Simulation summary

ZnO (space group P63mc) doped with 1.2×10²¹ cm⁻³ Ti (2.78% of the Zn sublattice), periodic neutral impurities, r2SCAN lattice of the undoped host, spin-orbit coupling neglected; TASK on r2SCAN geometries (remark: not checked against measurements; dopant states pin the Fermi level, so the carrier count is an estimate); mean energy of the second-lowest majority-spin Ti d level in the conduction band (above the valence band edge) 4.86 eV; bottom of the second-lowest majority-spin Ti d level in the conduction band (above the valence band edge) 4.57 eV; top of the second-lowest majority-spin Ti d level in the conduction band (above the valence band edge) 5.31 eV; filling of the second-lowest majority-spin Ti d level in the conduction band 0.0 %; share on Ti of the second-lowest majority-spin Ti d level in the conduction band 60 %
crystalline InGaZnO4 (R3m) at a substitutional Ti doping level of 3.1×10²¹/cm³ (In-site fraction 25%), crystalline, Ga and Zn in distinct layers, ordered neutral dopants, lattice constants fixed at pristine r2SCAN values, SOC neglected; TASK on r2SCAN geometries (remark: not checked against measurements; dopant states pin the Fermi level, so the carrier count is an estimate); mean energy of the second-lowest majority-spin Ti d level in the conduction band (above the valence band edge) 4.20 eV; bottom of the second-lowest majority-spin Ti d level in the conduction band (above the valence band edge) 4.05 eV; top of the second-lowest majority-spin Ti d level in the conduction band (above the valence band edge) 4.34 eV; filling of the second-lowest majority-spin Ti d level in the conduction band 0.0 %; share on Ti of the second-lowest majority-spin Ti d level in the conduction band 85 %
crystalline InGaZnO4 (R3m) at a substitutional Ti doping level of 3.1×10²¹/cm³ (Zn-site fraction 25%), crystalline, Ga and Zn in distinct layers, ordered neutral dopants, lattice constants fixed at pristine r2SCAN values, SOC neglected; TASK on r2SCAN geometries (remark: not checked against measurements; dopant states pin the Fermi level, so the carrier count is an estimate; the valence band edge is ill-defined); mean energy of the second-lowest majority-spin Ti d level in the conduction band (above the valence band edge) 6.12 eV; bottom of the second-lowest majority-spin Ti d level in the conduction band (above the valence band edge) 5.50 eV; top of the second-lowest majority-spin Ti d level in the conduction band (above the valence band edge) 7.77 eV; filling of the second-lowest majority-spin Ti d level in the conduction band 0.0 %; share on Ti of the second-lowest majority-spin Ti d level in the conduction band 60 %